Simulation summary

When an O atom (bonded to 1 In, 1 Ga and 2 Zn at 1.88 to 2.16 Å) in amorphous In-Ga-Zn oxide (In:Ga:Zn = 2:2:1) (defect-free, quenched sample 2) is calculated with LAK on r2SCAN geometries (remark: such values missed their lab check; a learned potential made the glass), the oxygen-17 quadrupolar coupling C_Q is 2.05 MHz.
When the H2O(a) + O(a) → 2 OH(a) step at the iridium (111) surface is calculated with rev-vdW-DF2, the O-H bond length in the transition state (breaking bond) is 1.23 Å, the H···O distance in the TS geometry (bond making) is 1.20 Å, the imaginary frequency of the transition state (magnitude, rigid slab) is 784 1/cm, the Q_ads^TS (Bader, net) is -0.77 e and the ZPE(TS) − ZPE(reactant state) is -0.09 eV.
When the reaction HCl(g) → Cl(surface) + 1/2 H2(g) on initially bare β-Si3N4(10-10) surface at an adsorbed Cl coverage of 3.0 nm⁻² (in-plane supercell area: 1.32 nm2) is calculated with RPBE//r2SCAN+rVV10 (remark: not checked against measurements; a rebuilt layer, which a real surface needn't reach), the ΔE_r averaged over coverage from 0 to this value is -1.95 eV.
We ran DFT-HSE06 on an aluminum vacancy defect in sapphire (Al2O3) (charge -2, spin 1/2, about C1 symmetry, nucleus: Al with 6 O at 1.84 to 1.99 Å, 1.99 Å from the atom with the most spin) (remark: the isotropic part lacks core polarization) and found that its ²⁷Al principal hyperfine constant A_ii (smallest in magnitude) is -10.1 MHz, its principal ²⁷Al hyperfine coupling of second-largest magnitude is -12.9 MHz and its aluminum-27 A-tensor principal value with the largest magnitude is -13.1 MHz.
When gaseous BH2(NCO) (name: (isocyanato)borane) is calculated with B2GP-PLYP-D3(BJ)//ωB97X-D3(BJ) (remark: not checked against measurements), the IP_vert is 11.14 eV, the AIE is 10.71 eV, the adiabatic electron affinity is 0.20 eV and the E(neutral) − E(anion) at the anion's equilibrium geometry is 0.28 eV.
We ran r2SCAN with HSE06 band edges on arsenic substituting for aluminum in MgAl2O4 spinel (under the most favourable growth conditions for the dopant, Δμ_As = 0 eV and Δμ_Al = -5 eV relative to the elemental phases) (remark: an unsure finite-size correction; not checked against measurements) and found that its defect formation energy at the valence band maximum (q = -3) is 21.46 eV and its defect formation energy at the valence band maximum (q = -4) is 28.32 eV.
When GaN (wurtzite), Li content 12.5% and Ta content 12.5% of cation sites (stress-free, Ga36Li6Ta6N48 SQS supercell, one configuration) is calculated with DFT-r2SCAN (remark: not checked against measurements), the cell length a is 3.254 Å and the unit-cell parameter c is 5.107 Å.
When BaZrO3 with the perovskite structure ((001) film, -2% epitaxial strain, I4/mcm structure) is calculated with r2SCAN+rVV10 (remark: not checked against measurements), the Zr effective coordination number is 6, the max. Zr displacement from ideal site is 0.00 Å and the max. O displacement from ideal site is 0.24 Å.
When an O vacancy with added H and F near the interface of amorphous HfO2 on amorphous InGa3Zn2O8 (0.7 Å deep in a-InGa3Zn2O8, measured from interface 1) is calculated with HISS (remark: one site in one model; a nearby site is lower; a lower state of another sort isn't counted; a lower structure may be missing; not checked against measurements), the binding energy (positive if bound) relative to a free H atom and a free F atom (charge +2 before and after) is 7.22 eV, the binding energy (positive if bound) relative to a free H atom and a free F atom (Fermi level at the VBM of amorphous InGa3Zn2O8) is 7.22 eV and the binding energy (positive if bound) relative to a free H atom and a free F atom (Fermi level at mid-gap of amorphous InGa3Zn2O8) is 7.22 eV.
We ran PBE0-D3(BJ)//ωB97X-D3(BJ) on Ti(CF3)Cl3 → TiCl3 + CF3 (gas phase) (remark: not checked against measurements) and found that its bond dissociation energy (BDE) at 0 K is 1.85 eV.
We ran DFT-r2SCAN on O at the Σ5 (310)[001] symmetric tilt grain boundary in fcc Rh (1.09 solute atoms per nm²) (remark: this method missed its lab check) and found that its E_seg at the most stable site (reference: most stable site in bulk Rh, negative = bound) is -1.35 eV.
We ran r2SCAN molecular dynamics on the recoil ejection of SiHF from the surface of H-terminated Si0.5Ge0.5(100)-(2×1) (one H per dimer atom) after addition of 0.8 HF per nm² (SiHF recoiling as a unit along the outward normal, bound to the surface by 2 Si–Si bonds, its Si initially 1.47 Å below the uppermost atom, 1.22 nm² supercell at 0 K) (remark: not checked against measurements; the threshold for a recoil of one of its atoms alone could be quite different) and found that its threshold recoil energy is 6.75 eV and its recoil threshold energy normalised by the frozen-atom removal energy is 1.49.